Simulation summary

When a defect pair of substitutional platinum and the hydrogen interstitial in Si (charge 0, spin 1/2, about Cs symmetry, nucleus: Pt with 1 H at 1.62 Å and 4 Si at 2.37 to 2.38 Å, part of the defect and with the most spin) is calculated with DD-PBE0 on HSE06 geometries (remark: transition-metal guests' couplings missed their lab check; much of the isotropic part may be the PAW potential's error; the orbital term is left out, and may be large), the isotropic ¹⁹⁵Pt hyperfine coupling a is -195 MHz.